[LDA on r2SCAN+rVV10 geometries] shorted FeCAP made of (111)-oriented Pca21 Hf₀.₅Zr₀.₅O₂ and Ru(0001) electrodes, 6 cation planes thick, ordered alloy, hcp Ru strained to fit the film, abrupt single-domain model, polarization counted from cubic fluorite, with Mo in place of the metal of the electrode's first plane at its top interface, polarized toward the top interface (remark: not checked against measurements): through-thickness electric field in the film (positive along P, negative against it) = -2.8 MV/cm
[r2SCAN meta-GGA] Ru (Fm-3m), in shear on (111) along [-1-12], other stresses relaxed (remark: this method missed its lab check; in r2SCAN an instability sets in before the peak): ideal shear strength (ISS) taken as the first peak in true stress = 32.7 GPa, ideal-strength-to-shear-modulus ratio = 0.213
[r2SCAN meta-GGA] amorphous indium gallium zinc oxide with an atomic ratio of In:Ga:Zn = 2:3:1, 102 O atoms, defect-free, quenched sample 8 (remark: such values missed their lab check; a learned potential made the glass): mean absolute ¹⁷O quadrupolar coupling constant C_Q over all sites = 4.23 MHz, average absolute nuclear quadrupole coupling constant (C_Q) of ¹⁷O for the 63 sites with 3-fold metal coordination = 5.02 MHz, average absolute nuclear quadrupole coupling constant (C_Q) of ¹⁷O for the 39 sites with 4-fold metal coordination = 2.94 MHz
[DD-r2SCAN] cubic gallium arsenide, Ag atom occupying a Ga lattice site (Ag_Ga), net spin 2 μB at charge 0 and 1 μB at charge -1: ε(0/-) − Ev = 0.35 eV, Ec − ε(0/-) = 1.00 eV [lab value: GaAs (F-43m): defect level above the valence band = 0.239 eV (for Ag, acceptor), defect level above the valence band = 0.238 eV (single crystal, for Ag, acceptor)]
[r2SCAN meta-GGA] W on Ga's site with added H near the interface of amorphous Al2O3 on amorphous InGaZnO4, 2.6 Å into the amorphous InGaZnO4 from interface 2 (remark: one site in one model; includes a wider rearrangement of the stack; an unsure charge correction; its depth differs with its charge; not checked against measurements): Eb(H) at EF = EV of a-InGaZnO₄ (vs. free H atom, Eb > 0 means bound) = 4.83 eV, binding energy with respect to atomic H (positive = exothermic binding) at EF = EV + Eg/2 of amorphous InGaZnO₄ = 4.08 eV, binding energy of H relative to a free H atom (positive if bound), Fermi level at the CBM of amorphous InGaZnO₄ = 3.32 eV
[r2SCAN+rVV10] γ-InSe (R3m) with P on 6.25% of the Se sites (1.1×10²¹ cm⁻³), bulk layered crystal, periodic array of neutral dopants, site beside 3 In (in its layer's lower half, along z), at the undoped r2SCAN+rVV10 lattice, site symmetry 3m (remark: not checked against measurements; another form is close in energy, and other methods may prefer it): mean P nearest-neighbour bond length = 2.505 Å, P off-center displacement = 0.02 Å, average bond length of the replaced host atom before doping = 2.645 Å, average linear lattice strain if the cell were allowed to relax = -0.378 %, relative change in lattice parameter c on relaxing the cell = -2.150 %, lattice strain perpendicular to the c axis upon cell relaxation = 0.508 %
[HSE06 on r2SCAN geometries] amorphous In-Zn oxide (In:Zn = 1:2), O atom (bonded to 4 Zn; 3.51 Å from the defect) at an O vacancy holding one H (charge +1; as H on metal; the missing O was bonded to 3 Zn; nearest metals Zn at 1.7 Å, Zn at 1.8 Å, Zn at 2.7 Å, Zn at 2.9 Å and Zn at 3.2 Å) (remark: such values missed their lab check; a learned potential made the glass): ¹⁷O quadrupolar coupling constant C_Q = 2.39 MHz
[optB86b-vdW on r2SCAN geometries] molybdenum monocarbide (P6̄m2, No. 187), vacancy-mediated migration of Ga, on Mo's site, paired with a vacancy of Mo (remark: not checked against measurements; the host rearranges differently round the pair and the lone vacancy): vacancy–solute binding energy, positive for attraction = 0.76 eV
[r2SCAN+rVV10] α-cristobalite SiO2(101) with 4.9 single silanols per nm², band of the Si-O stretch of OH bonded to Si (mixed with the motion of the slab's own bonds; one mode per cell) at the reacting site after the step O-Hf(OMe)3* + H2S → O-Hf(OMe)2(SH)* + MeOH (earlier: Hf(OMe)4 monomer binds at O-H and loses OMe as MeOH), 1.6 nm² cell (remark: the product may have lower forms): average length of the bonds undergoing the stretching vibration = 1.628 Å, longitudinal Cartesian force constant between the bonded atoms = 25.8 eV/Å², proportion of the band due to the named motion = 76 %
[PBE0-D3(BJ)/SMD//B3LYP-D4 with no outer waters] the aqueous conversion of [Hf(C2H2O3)(H2O)6]²⁺ (dodecahedral, singlet, ligand bound by 1 alcohol O and 1 carboxyl O) to [Hf(C2H3O3)(OH)(H2O)4]²⁺ (pentagonal bipyramidal, singlet, ligand bound by 1 alcohol OH and 1 carboxyl O, protonated at coordinated alcohol O), balanced by liquid water; ligand, in any protonation state: glycolate (remark: not checked against measurements): standard Gibbs free energy change at 25 °C = -7.4 kJ mol⁻¹
[transition-state theory on RPBE//r2SCAN+rVV10] bare wurtzite ZnO(10-10), ligand transfer O* + SiF4 → O-SiF3* + F*, which hands F to a top Zn atom (originally bonded to 3 O), 1.34 nm² cell (remark: not checked against measurements; a higher saddle may lie on the way; the saddle covers only a later part of the step): log10 of the unimolecular rate constant in s⁻¹ at 150 °C, adsorbed state to transition state = 8.8, log10 of the unimolecular rate constant in s⁻¹ at 250 °C, adsorbed state to transition state = 9.6, log10 of the unimolecular rate constant in s⁻¹ at 350 °C, adsorbed state to transition state = 10.2
[r2SCAN meta-GGA] alpha-Al2O3 (R-3c), C on O's site next to N on O's site, charge +1, C1 symmetry, atom: the defect's N, with 1 C and 3 Al as neighbours (remark: the ground state's spin is unsure): Einstein frequency along the stiffest axis (all other atoms fixed) = 851 cm^-1, Einstein wavenumber along the intermediate principal axis (all other atoms fixed) = 641 cm^-1, lowest principal Einstein frequency of the atom with the rest of the lattice held fixed = 566 cm^-1
[r2SCAN meta-GGA] amorphous ternary oxide containing gallium and zinc in a mole ratio of 5 to 1, O atom (bonded to 3 Ga at 1.87 to 1.95 Å) (the higher in coupling of 2 such), defect-free, quenched sample 4 (remark: such values missed their lab check; a learned potential made the glass): ¹⁷O quadrupolar coupling constant C_Q = 4.76 MHz, η (EFG) = 0.62
[PBEsol ΔSCF on r2SCAN+rVV10 geometries] Si₀.₅Ge₀.₅(100)-(2×1) slab whose dimer atoms each carry one Cl, N atom (bonded to 2 C, and to Ge of the surface) of intact adsorbed pyridine, coverage 0.82 per nm² (remark: not checked against measurements; one random arrangement of the alloy; a bond of the surface opens; less sure, as electrons probably drifted into a level that the hole pulls down): ΔEB(N 1s) vs. N bonded to 2 C in the free pyridine molecule = 1.52 eV
[rev-vdW-DF2] an antiparallel bilayer of CdI2-type ZnBr2 on ZrSe2 in AbC BaC stacking, sites lettered from the bottom, anions in capitals, strained to a common lattice (remark: not checked against measurements): change in electrostatic potential from the bottom vacuum to the top vacuum = 59.7 mV, interlayer shear mode frequency in the rigid-layer approximation = 12.0 cm^-1, ω_LBM (rigid layers) = 29.5 cm^-1
[rev-vdW-DF2] CH₃OH(ads) → CH₂OH(ads) + H(ads) on Mo(110) at a CO precoverage of 7.1 nm⁻², 1.12 nm² cell (remark: not checked against measurements): reaction energy with each species adsorbed separately = 0.04 eV
[r2SCAN+rVV10] α-PbO₂-structured TiO₂ with 1 Er_Ti and 1 Ta_Ti substitutions in 16 formula units, lowest arrangement found, stress-free, space group P1 (remark: not checked against measurements; the α-PbO2-type cell's phonons weren't tested): average Ti bond length = 1.940 Å, effective number of neighbours coordinating titanium = 5.5, average Ta bond length = 1.979 Å, effective number of neighbours coordinating tantalum = 5.7, average Er bond length = 2.177 Å, effective number of neighbours coordinating erbium = 5.8
[r2SCAN ΔSCF on r2SCAN+rVV10 geometries] bare Pnma-NiSi(010) (shortest cell edge along b), C atom (bonded to N and 3 C; C-N 1.49 Å, C-C 1.53 Å) of intact adsorbed SiH2(NHtBu)2, coverage 0.44 per nm² (remark: not checked against measurements; the thin slab distorts; the surface is metastable, as it has a lower form): core-level C 1s binding-energy shift (relative to C bonded to N and 3 C in gaseous SiH2(NHtBu)2, after adding the adsorbate-free surface's work function) = -0.17 eV, initial-state part of the C 1s shift (relative to C bonded to N and 3 C in gaseous SiH2(NHtBu)2, after adding the adsorbate-free surface's work function) = 1.24 eV, final-state (screening) part of the C 1s shift (relative to C bonded to N and 3 C in gaseous SiH2(NHtBu)2, after adding the adsorbate-free surface's work function) = -1.41 eV
[PBEsol ΔSCF on r2SCAN+rVV10 geometries] HfO₂(1̄11) (monoclinic, hydroxylated, 2.3 terminal OH + 2.3 bridging OH + 2.3 H₂O per nm²), surface Hf atom (bonded to 6 O, and to N of the adsorbate; 1.9 Å below the adsorbate-free surface's top heavy atom) beside intact adsorbed Hf(NEtMe)4, coverage 0.76 per nm² (remark: its lab check passed, but had no case like this; at best metastable, as a reacted form is lower; a bond of the surface opens; less sure for a transition metal in a compound): Hf 4f7/2 CLS relative to the substrate component = 0.08 eV
[rev-vdW-DF2] the reaction CH3OH* → CH2OH* + H* on Ir(111) precovered with 9.7 O per nm², 1.03 nm² cell (remark: not checked against measurements; the layer rearranges into a higher form than its reference, and a lower one may exist; the search may have missed a lower arrangement of the layer): reaction energy with each species adsorbed separately = 0.64 eV
[rev-vdW-DF2] pristine Ta(110), ordered monolayer of the carboxylic acid C12H22O2 (R-COOH → RCOO* + ½ H2, R = undec-10-enyl) (remark: not checked against measurements; a small difference, which magnifies errors; at one density or more, a carboxylate has bent over, and binds through its carbon too): reaction energy per additional molecule as coverage goes from 3.72 to 4.35 nm⁻² (negative if favourable) = -3.0 eV, reaction energy per additional molecule as coverage goes from 4.35 to 5.21 nm⁻² (negative if favourable) = -2.9 eV
[HSE06 on r2SCAN geometries] amorphous indium gallium zinc oxide with an atomic ratio of In:Ga:Zn = 3:2:1, O atom (bonded to 1 In, 1 Ga and 1 Zn; 3.64 Å from the defect) at an O vacancy holding one H (charge -1; as H on metal; the missing O was bonded to 1 In, 2 Ga and 1 Zn; nearest metals Ga at 1.8 Å, Ga at 2.2 Å, In at 2.5 Å, Ga at 3.0 Å and Zn at 3.2 Å) (remark: such values missed their lab check; a learned potential made the glass; it may ionize in a larger cell; metals trap two of the electrons, and in HSE06 such forms are almost never as stable as charge +1; includes a lasting rearrangement of the glass): ¹⁷O quadrupolar coupling constant C_Q = 4.65 MHz
[r2SCAN meta-GGA] C on Si's site with added H near the interface of SiO2 on the polar faces of 4H-SiC, 1.4 Å into the 4H-SiC from interface 2, the C face, (000-1), of 4H-SiC against SiO2 (remark: one site in one model; a metastable level in HSE06; includes a wider rearrangement of the stack; its depth differs with its charge; the same calculation in HSE06 missed its lab check): thermodynamic transition level ε(+3/+2) relative to the 4H-SiC valence band maximum = 0.76 eV
[rev-vdW-DF2] reaction AlH(CH₃)₂* → AlH(CH₃)* + CH₃* on the Al/Rh termination of RhAl(110) precovered by Cl at 5.9 per nm², 1.01 nm² cell (remark: this method missed its lab check on clean surfaces' barriers; a bond is so stretched that an adsorbate may be little more than its pieces; the layer rearranges into a higher form than its reference, and a lower one may exist; it may split as it lands; no saddle, and the path may rise further): activation energy along the proposed path, from the adsorbed reactant = 0.37 eV
[GGA-PBEsol] a single Sn adatom on Cu(111) (remark: the same calculation in r2SCAN+rVV10 missed its lab check on barriers): minimum activation energy for surface diffusion by hopping = 0.047 eV
[GGA-PBEsol] Ge (Fd-3m), ordered alloy with Be on 1 of 16 Ge sites, neutral Ge15Be cell of symmetry R3m, in tension along [111], other stresses relaxed: true stress at 1% elongation = 1.12 GPa, true stress at 2.5% elongation = 2.68 GPa, true stress at 5% elongation = 4.93 GPa, true stress at 7.5% elongation = 7.24 GPa, true stress at 10% elongation = 9.54 GPa, true stress at 12.5% elongation = 11.4 GPa
[LAK on r2SCAN geometries] amorphous In-Ga-Zn oxide (In:Ga:Zn = 10:1:1), H atom (neighbours In at 1.75 Å (which has 5 O); nearest O at 2.72 and 2.82 Å) at an O vacancy holding one H (charge -1; as H on metal; the missing O was bonded to 4 In; nearest metals In at 2.0 Å, In at 2.5 Å, In at 2.5 Å, Ga at 2.7 Å and In at 3.2 Å) (remark: such values missed their lab check, which had only other elements; a learned potential made the glass; it may ionize in a larger cell; metals trap two of the electrons, and in HSE06 such forms are almost never as stable as charge +1; includes a lasting rearrangement of the glass): NQCC C_Q for ²H = 0.061 MHz, η (EFG) = 0.03
[ωB97X-D3(BJ)] gas-phase ligand exchange Pt(MeCp)(CH3)3 + Al(C2H5)3 → Pt(C2H5)(MeCp)(CH3)2 + Al(C2H5)2(CH3): Pt-C distance (new bond, first product) = 2.05 Å, BO_Mayer(Pt–C) of the new bond in product 1 = 0.92, Pt Hirshfeld charge (first product) = 0.49 e, length of the newly formed Al–C bond in the second product = 1.96 Å, MBO of the newly formed Al–C bond in product 2 = 1.08, charge on the aluminum centre in the second product by Hirshfeld partitioning = 0.58 e
[r2SCAN meta-GGA] rocksalt magnesium oxide, pair made of a Ga atom occupying a Mg lattice site and a Sc atom occupying a Mg lattice site (Ga_Mg–Sc_Mg), in its lowest form at each charge (remark: the pair may not be bound; not checked against measurements): ε(2+/0) − Ev = 4.33 eV, shift per unit pressure of the (+2/0) defect level measured from the valence band edge, ET − EV = 28 meV/GPa, pressure coefficient of EC − ε(+2/0) = 33 meV/GPa
[harmonic transition-state theory on rev-vdW-DF2] the reaction HCOOH* → COOH* + H* on Rh(111) precovered with 1.3 (Cp) per nm², 1.57 nm² cell (remark: this method missed its lab check on clean surfaces' barriers): log10 k_fwd (s⁻¹) at 200 °C = 9.6, log10 k_fwd (s⁻¹) at 300 °C = 10.1, log10 k_fwd (s⁻¹) at 400 °C = 10.5, log10(k_rev/s⁻¹) at 300 °C, per site at unit coverages = 3.7
[PBEsol on r2SCAN geometries] P interstitial in a-Ru₄₆W₂₈N₂₆, relaxed from the largest voids, mean over sites (remark: not checked against measurements; a learned potential made the glass; the glass settled further at some sites): E_sol vs. bulk P = -0.88 eV
[r2SCAN+rVV10 on r2SCAN geometries] an extra Rh atom in amorphous MgAl2O4, charge 0, mean over cells (remark: not checked against measurements; a learned potential made the glass; a lower path may be missing): migration barrier over 10 Å from the lowest-energy site = 2.21 eV